Crystal  Space group  Method  Result
stannite-type Cu2HgSnSe4  -  r²SCAN  mercury electric field gradient (Vzz) 1.22 ×10²¹ V/m²; (Vxx − Vyy)/Vzz at the Hg site 0.00
monoclinic Sr-Pt-In compound Sr3Pt2In3  C2/m, #12  r²SCAN  platinum electric field gradient (Vzz) 30.8 ×10²¹ V/m²; (Vxx − Vyy)/Vzz at the Pt site 0.23
V2RuIr  Cmcm  r²SCAN  iridium electric field gradient (Vzz) 4.33 ×10²¹ V/m²; (Vxx − Vyy)/Vzz at the Ir site 0.60; modulus of the iridium nuclear quadrupole coupling e²Qq/h 85.4 MHz; highest NQR transition frequency for Ir 45.2 MHz
trigonal rubidium yttrium mercury iodide RbYHgI6  P312, #149  r2SCAN+rVV10  mercury electric field gradient (Vzz) -1.59 ×10²¹ V/m²; (Vxx − Vyy)/Vzz at the Hg site 0.00; modulus of the mercury nuclear quadrupole coupling e²Qq/h 14.9 MHz; highest NQR transition frequency for Hg 7.43 MHz
Sc5IrZn4  P4/mmm  r²SCAN  iridium electric field gradient (Vzz) -7.48 ×10²¹ V/m²; (Vxx − Vyy)/Vzz at the Ir site 0.00; modulus of the iridium nuclear quadrupole coupling e²Qq/h 148 MHz; highest NQR transition frequency for Ir 73.8 MHz
monoclinic calcium lanthanum iridium oxide CaLa2IrO6  P2_1/c, #14  r²SCAN  iridium electric field gradient (Vzz) -33.4 ×10²¹ V/m²; (Vxx − Vyy)/Vzz at the Ir site 0.18; modulus of the iridium nuclear quadrupole coupling e²Qq/h 660 MHz; highest NQR transition frequency for Ir 332 MHz
tetragonal Ba-Au-In compound BaAuIn6  P4/mmm, #123  r²SCAN  gold electric field gradient (Vzz) 4.43 ×10²¹ V/m²; (Vxx − Vyy)/Vzz at the Au site 0.00
hexagonal hafnium gold antimonide Hf6AuSb2  P-62m, #189  r²SCAN  gold electric field gradient (Vzz) 5.67 ×10²¹ V/m²; (Vxx − Vyy)/Vzz at the Au site 0.00; modulus of the gold nuclear quadrupole coupling e²Qq/h 75.0 MHz; highest NQR transition frequency for Au 37.5 MHz
orthorhombic strontium gold scandium telluride SrAuScTe3  Pnma, #62  r2SCAN+rVV10  gold electric field gradient (Vzz) 5.00 ×10²¹ V/m²; (Vxx − Vyy)/Vzz at the Au site 0.12
TiTaPdPt  P4mm  r²SCAN  platinum electric field gradient (Vzz) -27.7 ×10²¹ V/m²; (Vxx − Vyy)/Vzz at the Pt site 0.00
rhombohedral Ba-Ni-Ir-Cu compound BaNiIrCu  R3m, #160  r²SCAN  iridium electric field gradient (Vzz) 8.85 ×10²¹ V/m²; (Vxx − Vyy)/Vzz at the Ir site 0.00; modulus of the iridium nuclear quadrupole coupling e²Qq/h 175 MHz; highest NQR transition frequency for Ir 87.3 MHz
monoclinic Rb3AuHCl  P2_1/m, #11  r2SCAN+rVV10  gold electric field gradient (Vzz) 0.95 ×10²¹ V/m²; (Vxx − Vyy)/Vzz at the Au site 0.39; modulus of the gold nuclear quadrupole coupling e²Qq/h 12.6 MHz; highest NQR transition frequency for Au 6.47 MHz